compound & case & method & remark & adsorption energy for molecular (undissociated) adsorption, negative if favourable [eV] \\
\hline
methylated amorphous SiO2 (a model of SiOCH), with 2.8 Si-CH3 and 1.4 OH per nm², carrying the product of O-H* + MoOCl4 → O-MoOCl3* + HCl & H2 adsorbed, 1.45 nm² cell & r²SCAN+rVV10 & not checked against measurements; one patch of a glass that a learned potential made; the reference surface relaxed to a lower form; the slab may have a lower form & -0.07 \\